DFT results

Ti2IrRh in Cmcm, (001) surface, 6.4 Å film / PET-MAD-S 1.6 (machine-learned potential) / surface energy 2.4 J/m²
Ta2VMo3 in P4/mmm, No. 123, (101) facet, 6.0 Å film / GGA-PBEsol / surface energy 3.4 J/m²
hexagonal MgB2, (10-11) facet, 8.5 Å film / HSE06 (remark: doubtful: it includes the strain energy of another functional's geometry) / surface energy 1.9 J/m²
HfTa5Mn6 in Cmmm, No. 65, (010) facet, 12.9 Å film / PET-OMat-S (machine-learned potential) / surface energy 2.8 J/m²
CdSiN2 in Pna21, (010) surface, 6.7 Å film / SCAN+rVV10 (remark: doubtful: it includes the strain energy of another functional's geometry) / surface energy 2.1 J/m²
Ca3PbH2 in Cmcm, No. 63, (110) facet, 20.8 Å film / HSE06 (remark: doubtful: it includes the strain energy of another functional's geometry) / surface energy 0.9 J/m²
NiCu3Al6 in P3m1, No. 156, (11-20) facet, 4.1 Å film / EAM (force field) / surface energy 1.1 J/m²
NiHfAs2 in Pnma, No. 62, (001) facet, 13.0 Å film / LDA (remark: doubtful: it includes the strain energy of another functional's geometry) / surface energy 1.6 J/m²